Computed values

The initial uptake of tricarbonyl(trimethylenemethane)ruthenium after the inhibitor trimethoxy(propyl)silane (100 Pa; a layer with a one-molecule gap in each cell wherever it stays) on pair of bare Pt(111) and, as its reference, amorphous SiO₂ with 4.1 OH/nm² (under 10 Pa of precursor) was studied in transition-state theory on r²SCAN+rVV10 (no better than guessing on published processes) (remark: this method missed its lab check on sticking probabilities; first steps on ideal surfaces, not a film's selectivity; one patch of a glass that a learned potential made; the reference surface relaxed to a lower form; the slab has a lower form; this approach missed its lab check on selectivity; uptake on Pt(111) is rough), where its lg of the substrate-to-substrate uptake rate ratio, Pt(111) divided by SiO₂, T = 150 °C equals 7.6.